1. Pb5STe4 (R-3m, no. 166), (11-20)-plane biaxial strain: +0.75%: DFT (r2SCAN) electron effective mass 0.16 m_0
2. BP (P6_3/mmc, no. 194): HLE17 (remark: doubtful) electron effective mass 0.33 m_0; vs measured: BP (zincblende, F-43m): electron mass = 0.67 m_e (300 K)
3. NaPbSeF (P4/nmm, no. 129): hybrid DFT (HSE06) electron effective mass 0.36 m_0
4. Fr2NiH4 (I4/mmm, no. 139), at p = 4.5 GPa: r²SCAN+rVV10 electron effective mass 0.41 m_0